{"compound": "W2ReS5Se", "space_group": "Cm", "system": "sheet, 1 layer", "method": "SOGGA", "remark": "doubtful: it includes the strain energy of another functional's geometry", "ΔH_f [eV atom⁻¹]": -0.6}
{"compound": "rubidium sodium zinc sulfide RbNaZnS2", "space_group": "C2/c, #15", "method": "SOGGA", "ΔH_f [eV atom⁻¹]": -1.0}
{"compound": "Mo4Co3 intermetallic", "space_group": "P6/mmm, #191", "method": "r2SCAN", "ΔH_f [eV atom⁻¹]": 0.1}
{"compound": "Mg2PtAl intermetallic", "space_group": "P6_3/mmc, #194", "method": "PET-OMAD-S (machine-learned potential)", "ΔH_f [eV atom⁻¹]": -0.7}